According to r²SCAN, RbBeCmF6 (space group P21/m) has a size of the spin moment μS per curium atom with spin-orbit interaction included of 6.28 μ_B.
According to r²SCAN+U+rVV10, Hg₃CrO₂F₆ (space group R-3m) has a modulus of the Cr atomic spin moment with SO coupling of 1.73 μ_B and a total spin moment M_spin with spin–orbit coupling (SOC) of 2.01 μB per formula unit.